DFT results

## amorphous Si85Y15 oxide
DFT-r2SCAN results
remark: a learned potential made the glass
static dielectric constant: 5.37

## amorphous tantalum lanthanum niobium oxide (Ta0.82La0.12Nb0.06O2.38)
DFT-r2SCAN results
remark: a learned potential made the glass
static dielectric constant: 21.0